DFT results

V3RuO8 [Cmmm] (-1.5% uniaxial deformation along [001], cell otherwise fixed) was studied in DFT (PBEsol), where its electronic density of states near the Fermi level (within about 0.4 eV) equals 0.540 states/eV per atom, its electron spin polarization in an energy window around EF equals 32.84 % and its maximum site-projected spin moment equals 0.449 μ_B. Sb2Te3 [Pnma] was studied in PBE+D3(BJ), where its formation energy equals -0.08 eV/atom. As measured, Sb2Te3 (rhombohedral, R-3m) has a formation enthalpy of -56.5 kJ/mol (298 K).